{"formula": "TaVC2", "sg": "#166", "xc": "PET-OMat-S (machine-learned potential)", "G_H [GPa]": 181.5, "E_VRH [GPa]": 449.0, "elastic stiffness c11 [GPa]": 522.3, "elastic stiffness c12 [GPa]": 165.3, "elastic stiffness c13 [GPa]": 175.7, "elastic stiffness c33 [GPa]": 483.7}